First-principles data

Formula, Symmetry, Functional, Remark, Result
potassium samarium erbium oxide (K3SmEr2O6), C2/m, DFT-HSE06, 4f levels left out, calculated Eg (direct) 5.60 eV
Pd8Zn2S, Immm, DFT-r2SCAN, -, main component Vzz of the EFG tensor at Zn -0.82 ×10²¹ V/m²; quadrupole asymmetry parameter for zinc 0.27; Zn quadrupolar coupling constant CQ (absolute value) 2.41 MHz; max. NQR freq. (Zn) 0.714 MHz; main component Vzz of the EFG tensor at S -1.98 ×10²¹ V/m²; quadrupole asymmetry parameter for sulfur 0.40
C9H10Br3NO, P-1, r2SCAN+rVV10, -, main component Vzz of the EFG tensor at O 16.5 ×10²¹ V/m²; quadrupole asymmetry parameter for oxygen 0.89; O quadrupolar coupling constant CQ (absolute value) 10.2 MHz; max. NQR freq. (O) 2.74 MHz; main component Vzz of the EFG tensor at N -10.2 ×10²¹ V/m²; quadrupole asymmetry parameter for nitrogen 0.07
strontium calcium manganese selenide (SrCaMnSe3), Pnma, r2SCAN+rVV10, -, volume per atom 25.6 Å^3/atom
lutetium indium iodide (LuInI6), C2, r2SCAN+rVV10, -, average electron effective mass 1.50 m_e
BrClLiRb, Cmcm, r2SCAN+rVV10, -, shortest Li–Cl distance 2.32 Å; shortest Li–Br distance 2.54 Å; shortest Rb–Cl distance 3.32 Å
rubidium zinc hydride (Rb2ZnH4), Pnma, DFT-HSE06, -, calculated electronic band gap 5.19 eV
barium bismuth oxide (Ba2BiO4), I4/mmm, DFT-r2SCAN, -, intensity reflection coefficient at 450 nm 16 %; intensity reflection coefficient at 550 nm 11 %; intensity reflection coefficient at 633 nm 7 %; intensity reflection coefficient at 650 nm 6 %
rubidium sodium nitride (RbNaN4), I41/amd, DFT-r2SCAN, -, volume per atom 17.4 Å^3/atom
yttrium manganese iridium germanide (Y2MnIr3Ge4), P-4m2, DFT-r2SCAN, -, mean Bader basin volume V_Bader of Y 15.3 Å^3; mean Bader basin volume V_Bader of Mn 13.1 Å^3; mean Bader basin volume V_Bader of Ir 23.6 Å^3; mean Bader basin volume V_Bader of Ge 16.1 Å^3
Sc4NiIr2Zn, R-3m, DFT-r2SCAN, -, real part of the dielectric function at 633 nm -1.5; imaginary part of the dielectric function at 633 nm 9.1
Mg-Ag-Au-Al compound Mg2AgAu4Al, R-3m, DFT-r2SCAN, -, G-modulus 26.2 GPa; elastic modulus (E) 72.9 GPa; Poisson's ratio σ 0.39; mass density 11.8 g/cm^3; bulk modulus under hydrostatic loading 110 GPa; universal anisotropy index (5G_V/GR + KV/KR − 6) 7.3
GeSbSc4Te2, P2/m, DFT-r2SCAN, -, density of states at the Fermi level with spin-orbit coupling 0.32 per eV per atom
Ca-La-Pd compound CaLaPd6, P-6m2, DFT-r2SCAN, -, Im ε_inter at ħω = 0.5 eV 57; Im ε_inter at ħω = 0.75 eV 30; Im ε_inter at ħω = 1 eV 21; Im ε_inter at ħω = 1.25 eV 17; Im ε_inter at ħω = 1.5 eV 14; Im ε_inter at ħω = 2 eV 16
yttrium copper sulfide (YCuS2), P21/c, DFT-r2SCAN, -, average electron effective mass 0.50 m_e
Mg-Pd-Ga compound MgPd2Ga5, Immm, DFT-r2SCAN, -, main component Vzz of the EFG tensor at Mg 2.14 ×10²¹ V/m²; quadrupole asymmetry parameter for magnesium 0.60; Mg quadrupolar coupling constant CQ (absolute value) 10.3 MHz; max. NQR freq. (Mg) 2.92 MHz; main component Vzz of the EFG tensor at Pd 5.25 ×10²¹ V/m²; quadrupole asymmetry parameter for palladium 0.82
V-W-Rh compound V5W4Rh, P4/mmm, DFT-r2SCAN, -, D(EF) 0.67 per eV per atom
La-Ir-Cu-Sn compound La2Ir4CuSn3, P-4m2, DFT-r2SCAN, -, Im ε_inter at ħω = 3 eV 12; Im ε_inter at ħω = 5 eV 8.1
europium manganese oxide (Eu3MnO6), R-3, r2SCAN+U, -, volume per atom 14.2 Å^3/atom
Cr3Co13, Amm2, DFT-r2SCAN, -, volume per atom 11.2 Å^3/atom
Y-Mg-Rh compound YMgRh2, P4/mmm, DFT-r2SCAN, -, unscreened free-carrier plasma energy ħω_p 5.14 eV; smallest principal Drude plasma energy ħω_p 4.59 eV; lowest bulk plasmon energy 12.56 eV; quasi-static Q_LSPR (−ε1/ε2) at 633 nm 0.21; solar absorptance αs (opaque) 42 %; visible transmittance T_vis at a film thickness of 10 nm 28 %
F6GeHg3Te2, C2/m, r2SCAN+rVV10, -, E_f -1.72 eV per atom
LaNa9S12Si4, C2, DFT-HSE06, -, calculated electronic band gap 3.50 eV
NaH2AsO4·H2O, P21/m, r2SCAN+rVV10, -, As quadrupolar coupling constant CQ (absolute value) 71.8 MHz; max. NQR freq. (As) 36.8 MHz
Pt-Ag-Zn compound Pt3AgZn6, P21/m, DFT-r2SCAN, -, calculated electronic band gap 0.00 eV
MnSSe, C2/m, r2SCAN+rVV10, -, resistivity–mean free path product along the worst axis 217 ×10⁻¹⁶ Ω m²; spin polarization of the current 94 %
Pm2O3, Ia-3, DFT-r2SCAN, -, average Pm Bader charge 2.16 e; average O Bader charge -1.44 e
C4H8N6, P21/c, r2SCAN+rVV10, -, electron effective mass me* at 4° from c 2.3 m_e; electron effective mass along [010] 3.9 m_e; electron mass in a direction 4° away from the perpendicular to the b–c plane 26 m_e
strontium calcium nitride (SrCaN), C2/m, r2SCAN+rVV10, -, intensity reflection coefficient at 450 nm 24 %; intensity reflection coefficient at 550 nm 20 %; intensity reflection coefficient at 633 nm 21 %; intensity reflection coefficient at 650 nm 20 %
Sc-Hf-Ag compound ScHfAg, C2/m, DFT-r2SCAN, -, nearest-neighbour Hf–Hf distance 2.88 Å; shortest Sc–Ag distance 2.92 Å
Li3SbSe4, I-42m, r2SCAN+rVV10, -, average Li Bader charge 0.88 e; average Sb Bader charge 1.26 e; average Se Bader charge -0.97 e
cesium tin sulfide (Cs4SnS4), P42/nmc, DFT-HSE06, -, calculated electronic band gap 3.51 eV